Simulation summary

Crystal; System; Functional; Remark; Additional specific resistance due to the solute [fΩ m²]; Area-specific resistance [fΩ m²]; Mean electron reflection probability [%]; Specific Landauer conductance (per unit area) [×10¹⁵ S/m²]
Σ5 (210)[001] symmetric tilt grain boundary of Cu3Au-type Al3Sc with substitutional Ag on Sc sites; 0.89 solute atoms per nm²; PBEsol + Landauer transport; "the same calculation in r2SCAN missed its lab check on pure metals' clean boundaries; may not be converged"; 0.22; 1.70; 49.6; 0.2919
substitutional Al (Ni site) at the (011) twin boundary of NiSi in the MnP structure; 1.51 solute atoms per nm²; LAK + Landauer transport; "the same calculation in r2SCAN missed its lab check on pure metals' clean boundaries; may not be converged"; -0.070; 1.81; 50.3; 0.2780
fcc Cu Σ11 (113)[1-10] symmetric tilt GB with Zn at the boundary; substituting for Cu, 3.14 solute atoms per nm²; PBEsol + Landauer transport; "the same calculation in r2SCAN missed its lab check on pure metals' clean boundaries; may not be converged"; 0.0122; 0.0773; 8.09; 1.046
Mo at the Σ5 (210)[001] symmetric tilt grain boundary in fcc Ir; substituting for Ir, 3.03 solute atoms per nm²; PBEsol + spin-orbit coupling + Landauer transport; "the same calculation in r2SCAN missed its lab check on pure metals' clean boundaries; may not be converged"; 0.189; 0.685; 57.3; 0.8358
hcp Ru (10-13)[1-210] symmetrical tilt grain boundary containing O; interstitial, 1.5 solute atoms per nm²; r²SCAN + Landauer transport; "this method missed its lab check on pure metals' clean boundaries; may not be converged"; 0.058; 0.376; 39.9; 1.060
Co in fcc Rh (at the Σ5 (001) twist GB); substituting for Rh, 1.38 solute atoms per nm²; LDA + Landauer transport; "the same calculation in r2SCAN missed its lab check on pure metals' clean boundaries; what a magnetic solute adds depends strongly on the functional; may not be converged"; 0.018; 0.438; 50.9; 1.163
Mg substituting for Cu at the (101)[010] symmetric tilt grain boundary in θ-CuAl2; 4.34 solute atoms per nm²; PBEsol + Landauer transport; "the same calculation in r2SCAN missed its lab check on pure metals' clean boundaries; a lower structure of the clean boundary exists; the solute changed the boundary's structure; may not be converged"; 0.096; 0.733; 42.6; 0.5810
Si at the Σ11 (113)[1-10] symmetric tilt grain boundary in bcc Mo; substituting for Mo, 1.01 solute atoms per nm²; LAK + Landauer transport; "the same calculation in r2SCAN missed its lab check on pure metals' clean boundaries; may not be converged"; 0.014; 0.924; 52.1; 0.5634
interstitial C at the Σ7 (321)[-111] symmetric tilt grain boundary in CsCl-type RuAl; 1.0 solute atoms per nm²; LAK + Landauer transport; "the same calculation in r2SCAN missed its lab check on pure metals' clean boundaries; may not be converged"; -0.13; 1.05; 58.8; 0.5623
interstitial B at the Σ3 (112)[1-10] symmetric tilt grain boundary in CsCl-type NiAl; 2.49 solute atoms per nm²; PBEsol + Landauer transport; "the same calculation in r2SCAN missed its lab check on pure metals' clean boundaries; may not be converged"; 0.162; 0.442; 31.7; 0.7171
Mo on the Si site at the Σ11 (113)[1-10] symmetric tilt grain boundary of fluorite-structured CoSi2; 1.07 solute atoms per nm²; PBEsol + Landauer transport; "the same calculation in r2SCAN missed its lab check on pure metals' clean boundaries; may not be converged"; 0.71; 2.59; 67.7; 0.2618
B substituting for Si at the (101) twin boundary in C54 TiSi2; 1.24 solute atoms per nm², with a the shortest axis and c the longest; LAK + Landauer transport; "the same calculation in r2SCAN missed its lab check on pure metals' clean boundaries; may not be converged"; -0.005; 0.960; 38.3; 0.3991